Within DFT-r2SCAN, monoclinic In2AlGaO6 (No. 6) is found to have a transverse acoustic velocity vT in polycrystalline form of 3.742 km/s and a Debye temperature ΘD from the average sound velocity of 557.2 K.
Within DFT-PBE, the (110) tetragonal TiRuNiAl surface (No. 99) (film 10.7 angstroms in thickness) (remark: doubtful: it includes the strain energy of another functional's geometry) is found to have a γ_surf of 1.83 J/m2.
the (001) monoclinic IrCo2 surface (No. 15) (film 6.3 angstroms in thickness) was studied in DFT-PBE, where its γ_surf equals 2.18 J/m2.
Within SevenNet-l3i5 (machine-learned potential), the (11-20) surface of rhombohedral scandium aluminate (ScAlO3) (No. 161) (film 7.6 angstroms in thickness) is found to have a γ_surf of 1.43 J/m2.
A thin (111)-oriented layer of indium (In) (thickness ≈ 9 Å, Sb substituted for the outermost In) was studied in DFT-PBE (remark: doubtful), where its WF equals 3.96 eV.
As2S3 (C2/m) was studied in PBE+D3(BJ), where its maximum zone-centre vibrational frequency of the computational cell equals 340.2 cm⁻¹.
Within rev-vdW-DF2, trigonal W2Se3Te (No. 156) is found to have a cell parameter a of 3.359 angstrom and a unit-cell edge length c of 13.35 angstrom.
Within r2SCAN0, the (11-20) surface of Pb4S2SeTe (R3m) (8.8 Å film) is found to have a conduction band minimum below the vacuum level of 2.92 eV.
Silver incorporated on the bismuth sublattice in cubic yttrium platinum bismuthide (YPtBi) (No. 216) (1 of 8 replaced) was studied in DFT-PBEsol (remark: doubtful: it includes the strain energy of another functional's geometry), where its ΔE_sub equals 1.98 eV.
Within DFT-r2SCAN, the (11-20) trigonal CoPtCu surface (No. 156) (film 5.3 angstroms in thickness) (remark: doubtful: it includes the strain energy of another functional's geometry) is found to have a γ_surf of 1.88 J/m2.
Within DFT (LDA), chlorine incorporated on the sulfur sublattice in monoclinic CdZn3SeSTe2 (No. 8) (1 of 4 replaced) (remark: doubtful: it includes the strain energy of another functional's geometry) is found to have a ΔE_sub of 1.08 eV.
Within DFT-r2SCAN, a thin (100)-oriented layer of chromium phosphide (CrP) (thickness ≈ 8 Å) is found to have a WF of 4.96 eV.